Calculated properties

C4H10 [P2_1/c, monoclinic] (pressurized to 4 GPa) was studied in HSE06+D3, where its theoretical electronic band gap equals 9.11 eV.
Within DFT (LDA), Fe7Si [I4/mmm, tetragonal] is found to have a bulk modulus of 251 GPa.
Within MACE-MPA-0 (machine-learned potential), CuAuPd6 [P4/mmm, tetragonal] is found to have a ΔH_f of -0.06 eV/atom.
PbLu [I4_1/amd, tetragonal] was studied in PET-OMat-S (machine-learned potential), where its volume equals 27.1 Å³ per atom.